First-principles data

Q: What does RPBE give for Sb_Ni in nickel monoaluminide (Pm-3m, #221) (remark: not checked against measurements; may not be converged with the cell's size)?
A: The formation energy relative to that of Sb's most stable site (extreme Ni-rich limit, where a native defect costs no energy) is 2.78 eV, the formation energy relative to that of Sb's most stable site (extreme Al-rich limit, where a native defect costs no energy) is 0.97 eV and the formation energy relative to that of Sb's most stable site (chemical potentials midway between their two extremes) is 1.88 eV.

Task: estimate the PBEsol result for Sb_Si in nickel monosilicide (Pnma, #62) (remark: not checked against measurements).
Answer: formation energy relative to that of Sb's most stable site (extreme Ni-rich limit, where a native defect costs no energy) 0.00 eV, formation energy relative to that of Sb's most stable site (extreme Si-rich limit, where a native defect costs no energy) 0.00 eV and formation energy relative to that of Sb's most stable site (chemical potentials midway between their two extremes) 0.00 eV

Q: What does PBEsol give for Sb_Mo in molybdenum disilicide (I4/mmm, #139) (remark: not checked against measurements; may not be converged with the cell's size)?
A: The formation energy relative to that of Sb's most stable site (extreme Mo-rich limit, where a native defect costs no energy) is 8.46 eV, the formation energy relative to that of Sb's most stable site (extreme Si-rich limit, where a native defect costs no energy) is 0.00 eV and the formation energy relative to that of Sb's most stable site (chemical potentials midway between their two extremes) is 4.15 eV.

Task: estimate the PBEsol result for Sb_Sc in scandium trialuminide (Pm-3m, #221) (remark: not checked against measurements).
Answer: formation energy relative to that of Sb's most stable site (extreme Al-rich limit, where a native defect costs no energy) 0.62 eV, formation energy relative to that of Sb's most stable site (extreme Sc-rich limit, where a native defect costs no energy) 4.00 eV and formation energy relative to that of Sb's most stable site (chemical potentials midway between their two extremes) 2.31 eV

Q: What does RPBE give for Sb_Ti in titanium disilicide (Fddd, #70) (axes labelled so that c > b > a) (remark: not checked against measurements)?
A: The formation energy relative to that of Sb's most stable site (extreme Ti-rich limit, where a native defect costs no energy) is 4.75 eV, the formation energy relative to that of Sb's most stable site (extreme Si-rich limit, where a native defect costs no energy) is 0.00 eV and the formation energy relative to that of Sb's most stable site (chemical potentials midway between their two extremes) is 2.22 eV.

Q: What does PBEsol give for Sb on Al's site in CuAl2 (I4/mcm) (remark: not checked against measurements)?
A: The formation energy relative to that of Sb's most stable site (extreme Cu-rich limit, where a native defect costs no energy) is 0.00 eV, the formation energy relative to that of Sb's most stable site (extreme Al-rich limit, where a native defect costs no energy) is 0.00 eV and the formation energy relative to that of Sb's most stable site (chemical potentials midway between their two extremes) is 0.00 eV.